According to DFT-PBE, a neutral Hf vacancy in Co2HfSi2 (I4/mmm) (under -1.5% of biaxial strain in the (001) plane (on the ordered crystal's own axes), 25-atom cell, from the pure elements) has a defect formation energy of 3.76 eV.
At the revPBE+D3(BJ) level, a neutral Si-on-C antisite in Si2CGe (P-4m2) (32-atom cell, from the pure elements) (remark: doubtful: it includes the strain energy of another functional's geometry) shows a defect formation energy of -0.74 eV.
According to DFT-PBE, a neutral P vacancy (site 2 of 2) in In4P2AsSb (R3m) (32-atom cell, from the pure elements) has a defect formation energy of 1.95 eV.
According to PET-OMat-S (machine-learned potential), a neutral vacant Hf site in Hf<sub>3</sub>Ru<sub>3</sub>BiAs<sub>2</sub> (#143) (27-atom cell, from the pure elements) (remark: doubtful) has a defect formation energy of 0.50 eV.
At the DFT-PBEsol level, neutral interstitial As in GaAs (#166) (28-atom cell, As-rich) shows a defect formation energy of 2.35 eV.
According to vdW-DF-C09, a neutral Si vacancy (site 8 of 8) in GeSi2 (P3m1) (48-atom cell, Ge-rich) (remark: doubtful: it includes the strain energy of another functional's geometry) has a defect formation energy of 1.76 eV.
At the AM05 level, a neutral H interstitial in chalcopyrite LiInTe2 (I-42d) (32-atom cell, from the pure elements) (remark: doubtful: it includes the strain energy of another functional's geometry) shows a defect formation energy of 1.75 eV.
According to DFT-PBEsol, a neutral Ge vacancy (site 2 of 3) in SnGe3Si2N8 (Pm) (28-atom cell, from the pure elements) has a defect formation energy of 9.09 eV.
According to DFT (r2SCAN), neutral antisite Se on the S sublattice in W<sub>2</sub>SSe<sub>3</sub> (#2) (24-atom cell, from the pure elements) (remark: doubtful: it includes the strain energy of another functional's geometry) has a defect formation energy of 0.50 eV.
According to DFT (LDA), a neutral Ge-on-Si antisite (site 2 of 9) in GeSi9 (Cm) (30-atom cell, Si-rich) (remark: doubtful: it includes the strain energy of another functional's geometry) has a defect formation energy of -0.10 eV.
According to PET-OMAD-S (machine-learned potential), a neutral vacant S site (site 2 of 4) in Hg<sub>2</sub>Zn<sub>3</sub>S<sub>4</sub>Se (#8) (30-atom cell, from the pure elements) has a defect formation energy of 1.39 eV.
At the DFT (LDA) level, a neutral vacant Ir site in a sheet of IrO<sub>2</sub> (36-atom cell, O-rich) (remark: doubtful: it includes the strain energy of another functional's geometry) shows a defect formation energy of -1.72 eV.
According to optB88-vdW, a neutral vacant W site in 2H-WS<sub>2</sub> (24-atom cell, W-rich) (remark: doubtful: it includes the strain energy of another functional's geometry) has a defect formation energy of 6.10 eV.
At the DFT-PBE level, a neutral vacant Ge site (next to 1 Pb and 3 Si) in PbSiGe<sub>2</sub> (#31) (32-atom cell, from the pure elements) shows a defect formation energy of 1.30 eV.
According to PBE+D3(BJ), a neutral vacant Ga site in Cu<sub>2</sub>InGaO<sub>4</sub> (#164) (32-atom cell, from the pure elements) (remark: doubtful: it includes the strain energy of another functional's geometry) has a defect formation energy of 6.09 eV.
At the DFT-PBEsol level, neutral Li in an interstitial position in Ge<sub>2</sub>Si<sub>3</sub>C<sub>3</sub>Sn<sub>2</sub> (#156) (30-atom cell, from the pure elements) shows a defect formation energy of 0.51 eV.
According to DFT-PBEsol, a neutral vacant S site (site 2 of 2) in LiHS (#26) (24-atom cell, from the pure elements) has a defect formation energy of 2.23 eV.
At the DFT-PBEsol level, a neutral Zn vacancy in ZnGeP2 (P-4m2) (32-atom cell, from the pure elements) (remark: doubtful) shows a defect formation energy of 2.55 eV.
At the DFT-PBE level, a neutral vacant Zr site (site 2 of 2) in HfZr<sub>4</sub>C<sub>2</sub>N<sub>3</sub> (#12) (30-atom cell, from the pure elements) shows a defect formation energy of 5.67 eV.
According to MACE-MPA-0 (machine-learned potential), a neutral vacant K site in K<sub>2</sub>Se (#139) (under +1.5% of biaxial strain in the (001) plane, 24-atom cell, K-rich) (remark: doubtful) has a defect formation energy of 1.42 eV.
At the DFT-PBE level, a neutral S vacancy in thenardite (Na2SO4) (Fddd) (28-atom cell, from the pure elements) shows a defect formation energy of 13.44 eV.
According to DFT (LDA), a neutral As vacancy (site 3 of 6) in GaAl2As3 (Cm) (36-atom cell, from the pure elements) (remark: doubtful: it includes the strain energy of another functional's geometry) has a defect formation energy of 3.74 eV.
At the DFT (r2SCAN) level, a neutral vacant Hf site in HfZrO<sub>4</sub> (#65) (24-atom cell, from the pure elements) (remark: doubtful: it includes the strain energy of another functional's geometry) shows a defect formation energy of 18.36 eV.
At the DFT-PBE level, a neutral O vacancy (site 2 of 2) in HfZrGe2O8 (I-4) (24-atom cell, from the pure elements) shows a defect formation energy of 3.81 eV.
At the DFT-PBE level, a neutral vacant O site in MgZnO<sub>2</sub> (#166) (28-atom cell, from the pure elements) shows a defect formation energy of 4.86 eV.
At the DFT-PBEsol level, a neutral vacant Zr site in HfZrC<sub>2</sub> (#166) (28-atom cell, from the pure elements) shows a defect formation energy of 9.50 eV.
At the PET-OMat-S (machine-learned potential) level, neutral antisite S on the Pt sublattice (next to 2 S and 4 Se) in Pt<sub>2</sub>SSe<sub>3</sub> (#8) (36-atom cell, from the pure elements) (remark: doubtful: it includes the strain energy of another functional's geometry) shows a defect formation energy of 2.27 eV.
According to PBEsol+D3(BJ), a neutral vacant Sr site in B1 SrTe (32-atom cell, Te-rich) (remark: doubtful: it includes the strain energy of another functional's geometry) has a defect formation energy of 2.90 eV.
According to DFT (LDA), neutral H in an interstitial position in face-centered cubic Sn (27-atom cell, from the pure elements) (remark: doubtful: it includes the strain energy of another functional's geometry) has a defect formation energy of 0.37 eV.
According to DFT (LDA), neutral H in an interstitial position in Sn<sub>2</sub>Ge<sub>5</sub>Si<sub>5</sub> (#6) (24-atom cell, from the pure elements) (remark: doubtful) has a defect formation energy of 1.08 eV.
At the rev-vdW-DF2 level, a neutral vacant W site in TiWSi<sub>4</sub> (#22) (36-atom cell, from the pure elements) (remark: doubtful: it includes the strain energy of another functional's geometry) shows a defect formation energy of 2.35 eV.
At the DFT-PBE level, neutral H in an interstitial position in In<sub>2</sub>AlN<sub>3</sub> (#44) (30-atom cell, from the pure elements) (remark: doubtful: it includes the strain energy of another functional's geometry) shows a defect formation energy of 1.36 eV.